DFT results

TiVCo2Sb2 [I-42d] | DFT-r2SCAN | bulk modulus K: 142 GPa
hexagonal La2O2S [P-3m1] | r2SCAN+rVV10 | bulk modulus K: 108 GPa
Y3Au3Bi4 [I-43d, No. 220] | r2SCAN+rVV10 | bulk modulus K: 81 GPa
AgThNTe [P4/nmm, No. 129] | DFT-r2SCAN | bulk modulus K: 76 GPa
RaSn [Cmcm, No. 63] | DFT-r2SCAN | bulk modulus K: 27 GPa
InSbSe [P3m1, No. 156] | r2SCAN+rVV10 | bulk modulus K: 25 GPa
Li5Ni4GaTi2O12 [C2, No. 5] | DFT-r2SCAN | bulk modulus K: 160 GPa
Ba5Co2N4 [P4/ncc, No. 130] | DFT-r2SCAN | bulk modulus K: 45 GPa